Computed values

According to transition-state theory on r2SCAN+rVV10, MoO2Cl2 adsorbed on a full inhibitor layer of 3-hexyne (bound by hexyne + H* → C6H11*; 2.7 per nm²), less one molecule per cell, on OH-terminated amorphous TiO<sub>2</sub> (4.1 OH nm⁻²) (A = 1.46 nm² per cell) (remark: not checked against measurements; one patch of a glass that a learned potential made; with estimated vibrations) has an activation energy for molecular desorption from the Arrhenius equation at 400 °C of 1.02 eV, a log₁₀ of the Arrhenius prefactor for desorption of the intact molecule, in s⁻¹, at 400 °C of 17.6, a 250 °C rate constant for desorption as the intact molecule, as log10(k/s⁻¹) of 7.7, a 400 °C rate constant for desorption as the intact molecule, as log10(k/s⁻¹) of 9.9 and a 550 °C rate constant for desorption as the intact molecule, as log10(k/s⁻¹) of 11.3.
According to scalar-relativistic Hartree-Fock, an isolated Sr⁰–Pd⁰ atom pair (spin-polarized (unrestricted), lowest state found) (remark: unlike r2SCAN's) has a net unpaired electron count at an internuclear distance of 0.35 Å of 2, a net unpaired electron count at an internuclear distance of 0.5 Å of 2 and a net unpaired electron count at an internuclear distance of 0.7 Å of 0.00.
According to r2SCAN+rVV10, the etch step (*Si)3SiH + H2O(g) + H2O(g) → (*Si)2SiH(OH) + *SiH + H2O(g) (H2O breaking the Si-Si back bond, with a second H2O as the proton's relay) on H-terminated Si(111) with one H per top-layer Si atom (surface area of 1.15 nm² per cell) (remark: this method missed its lab check on barriers) has a forward activation barrier starting from the adsorbed reactant of 2.23 eV, a relative energy of the transition state, with the separated reactants as zero of 1.74 eV and a barrier for the reverse step, starting from the adsorbed products of 2.01 eV.
At the HSE06 ΔSCF on r2SCAN+rVV10 geometries level, a C atom (in C8H11O2Si; bonded to 3 H and O; one of 2 alike) of the adsorbed product of the step O-H* + SiPh(OMe)3 → O-SiPh(OMe)2* + MeOH on α-cristobalite SiO2(101) with 4.9 single silanols per nm² (coverage 0.61 per nm²) (remark: its lab check passed, but had no case like this; the product may have lower forms) shows a C 1s BE (vs. E<sub>vac</sub> of the adsorbate-free surface, one-point calibration to experiment) of 292.22 eV.
According to RPA@PBEsol//r2SCAN+rVV10, PH<sub>3</sub> on clean monoclinic ZrO<sub>2</sub>(-111) (molecular adsorbate, areal density 0.75 nm⁻²) (remark: not checked against measurements) has an adsorption energy E<sub>ads</sub> (negative = exothermic) of -0.63 eV.
According to harmonic transition-state theory on RPBE//rev-vdW-DF2, Ru(CH<sub>3</sub>C(O)CC(CH<sub>3</sub>)O)* → Ru* + CH<sub>3</sub>C(O)CC(CH<sub>3</sub>)O* on the Al-terminated RuAl(100) surface has a log10(k<sub>1</sub>/s⁻¹), forward step, T = 200 °C of 6.2, a log10(k<sub>1</sub>/s⁻¹), forward step, T = 300 °C of 7.4, a log10(k<sub>1</sub>/s⁻¹), forward step, T = 400 °C of 8.2 and a log10 of the reverse rate constant in s⁻¹ at 300 °C, per site at unit coverages of 1.3.
According to RPBE//rev-vdW-DF2, the elementary step H<sub>2</sub>O* + F* → HF* + OH* on Co(0001) has a transition-state energy relative to the separately adsorbed reactants of 0.28 eV.
At the LC-ωPBE-D3(BJ)/SMD//B3LYP-D4 with no outer waters level, the aqueous conversion of [Ni(C2H7NO)(H2O)4]²⁺ (octahedral, triplet, ligand bound by 1 alcohol OH and 1 amine N, protonated at coordinated alcohol O) to [Ni(C2H7NO)(H2O)5]²⁺ (octahedral, triplet, ligand bound by 1 amine N, protonated at alcohol O) (balanced by liquid water; ligand, in any protonation state: ethanolamine) (remark: not checked against measurements) shows a standard free energy change ΔG° at 25 °C of 24.1 kJ/mol.
According to r2SCAN+rVV10, monoclinic Hf<sub>0.5</sub>Zr<sub>0.5</sub>O<sub>2</sub>, space group P21/c, doped with strontium (3.12% of cation sites) and containing 1.56% compensating oxygen vacancies (epitaxial constraint: polar phase (111), biaxial strain +3%, orientation of lowest energy for this phase, 1 SQS, Zr<sub>16</sub>Hf<sub>15</sub>SrO<sub>63</sub>) has a cell volume divided by the number of cation sites of 34.26 Å^3 and a (σ<sub>xx</sub> + σ<sub>yy</sub>)/2 with z along the plane normal, tensile positive of 0.7 GPa.
According to harmonic transition-state theory on RPBE//rev-vdW-DF2, the reaction Ni(tmeda)* → Ni* + tmeda* on Si-terminated NiSi2(111) (tmeda: tetramethylethylenediamine) has a log10(k<sub>1</sub>/s⁻¹), forward step, T = 200 °C of 9.1, a log10(k<sub>1</sub>/s⁻¹), forward step, T = 300 °C of 9.7, a log10(k<sub>1</sub>/s⁻¹), forward step, T = 400 °C of 10.2 and a log10 of the reverse rate constant in s⁻¹ at 300 °C, per site at unit coverages of 12.1.
According to LAK on r2SCAN geometries, an O atom (bonded to 1 In and 3 Ga; to 1 In and 2 Ga without the defect; 3.73 Å from the defect) at interstitial H (charge +1; as a hydroxyl; nearest metals Zn at 2.5 Å, In at 2.6 Å, Ga at 3.0 Å, In at 3.0 Å and In at 3.2 Å) in amorphous form of InGaZnO<sub>4</sub> (remark: such values missed their lab check; a learned potential made the glass; includes a lasting rearrangement of the glass) has a ¹⁷O quadrupole coupling constant (C_Q) of 2.68 MHz.
At the r2SCAN on r2SCAN+rVV10 geometries level, one Ar atom in amorphous Al2SiO5 (at one cell's lowest site, centred 2.56 Å from the nearest atom of the undisturbed glass, closest contact Ar to O 2.73 Å) (remark: not checked against measurements; a learned potential made the glass) shows a solution energy (relative to the free gas, negative if bound) of 0.40 eV.
According to LAK on r2SCAN geometries, a Ga atom (bonded to 5 O at 1.85 to 2.27 Å) in a-InGaO (In:Ga = 1:5) (quenched, defect-free, sample ID 1) (remark: such values missed their lab check; a learned potential made the glass) has a C_Q (e²qQ/h) of ⁷¹Ga of 13.8 MHz.
According to r2SCAN+rVV10//rev-vdW-DF2, chlorine adatom on oxygen-precovered molybdenum (110) (5.3 × 10¹⁴ O atoms/cm²) (in-plane cell area 1.12 nm²) (remark: the same calculation in rev-vdW-DF2 missed its lab check on clean surfaces) has an E<sub>ads</sub> (negative if bound) of -4.31 eV and a change in adsorption energy relative to the clean surface (positive = weaker binding) of 0.26 eV.
According to ωB97M-V/SMD//B3LYP-D4 with 12 explicit outer waters and a learned potential's vibrations, the aqueous conversion of [Mg(C3H2O4)(H2O)4] (octahedral, singlet, ligand bound by 2 carboxyl O) to [Mg(C3H2O4)(H2O)5] (octahedral, singlet, ligand bound by 1 carboxyl O) (balanced by liquid water; ligand, in any protonation state: malonate) (remark: not checked against measurements; unsure by about 10 kJ/mol) has a standard free energy change ΔG° at 25 °C of 13.0 kJ/mol.
At the HSE06 on r2SCAN geometries level, a Zn atom (bonded to 4 O; to 5 O without the defect; 2.04 Å from the defect) at an O vacancy (charge 0; the missing O was bonded to 1 Ga and 3 Zn; nearest metals Zn at 1.4 Å, Ga at 1.6 Å, Zn at 2.0 Å, Zn at 2.0 Å and Ga at 3.1 Å) in amorphous InGaZnO_x (In/Ga/Zn molar ratio 1/3/2) (remark: such values missed their lab check; a learned potential made the glass) shows a ⁶⁷Zn quadrupole coupling constant (C_Q) of 24.9 MHz.